Computed values

DFT-r2SCAN gives CaMg2In3 [P6_3/mmc] a ρλ product along the least favorable axis of 24.5 ×10⁻¹⁶ Ω m².

DFT-r2SCAN predicts that Nb2PdSn [P21/m] has a ρλ product along the least favorable axis of 33.7 ×10⁻¹⁶ Ω m².

DFT-r2SCAN predicts that Co3NiPt4 [I4/mmm] has a ρλ product along the least favorable axis of 11.0 ×10⁻¹⁶ Ω m² and a transport spin polarisation of 45 %.

DFT-r2SCAN gives AmSeS [P2_1/c] a ρλ product along the least favorable axis of 31.1 ×10⁻¹⁶ Ω m² and a transport spin polarisation of -46 %.

DFT-r2SCAN predicts that SrFeIrAs2 [I-4m2] has a ρλ product along the least favorable axis of 34.6 ×10⁻¹⁶ Ω m².

DFT-r2SCAN predicts that NbCo2Ni [R-3m] has a ρλ product along the least favorable axis of 25.6 ×10⁻¹⁶ Ω m² and a transport spin polarisation of -30 %.

DFT-r2SCAN predicts that SrPt2ZnSi2 [P-3m1] has a ρλ product along the least favorable axis of 184 ×10⁻¹⁶ Ω m².

DFT-r2SCAN gives Ni6RuPt [P4/mmm] a ρλ product along the least favorable axis of 8.14 ×10⁻¹⁶ Ω m² and a transport spin polarisation of 50 %.

DFT-r2SCAN gives GdMn12 [Imm2] a ρλ product along the least favorable axis of 131 ×10⁻¹⁶ Ω m².

DFT-r2SCAN gives MgNi2Pd8 [P-1] a ρλ product along the least favorable axis of 15.0 ×10⁻¹⁶ Ω m² and a transport spin polarisation of 50 %.

DFT-r2SCAN predicts that Ti2RhAl [I4/mmm] has a ρλ product along the least favorable axis of 48.3 ×10⁻¹⁶ Ω m².

DFT-r2SCAN gives Mg6IrPt5 [Cmmm] a ρλ product along the least favorable axis of 13.7 ×10⁻¹⁶ Ω m².

DFT-r2SCAN predicts that YMg4Pd2 [P42/mnm] has a ρλ product along the least favorable axis of 16.8 ×10⁻¹⁶ Ω m².

DFT-r2SCAN predicts that Sr3Pd4In2 [C2/m] has a ρλ product along the least favorable axis of 37.9 ×10⁻¹⁶ Ω m².

DFT-r2SCAN predicts that RuOF [P2_1/c] has a ρλ product along the least favorable axis of 83.5 ×10⁻¹⁶ Ω m².

DFT-r2SCAN predicts that Ba2Mg3ZnSn4 [P-4m2] has a ρλ product along the least favorable axis of 402 ×10⁻¹⁶ Ω m².